{"compound": "fluorinated monoclinic HfO2(-111), with 18.3 F per nm²", "system": "surface F atom (bonded to 2 Hf; 0.3 Å below the adsorbate-free surface's top heavy atom; one of 2 alike) beside intact adsorbed Si(OEt)4, coverage 0.76 per nm²", "method": "r²SCAN on r²SCAN+rVV10 geometries", "remark": "the surface is metastable, as it has a lower form; a bond of the surface opens", "initial-state Bader charge of F (no core hole) [e]": -0.75, "QTAIM charge of F in the presence of the core hole, including the hole's charge [e]": 0.00, "full span of initial-state F 1s XPS shifts within the set of like atoms (highest − lowest) [eV]": 0.09}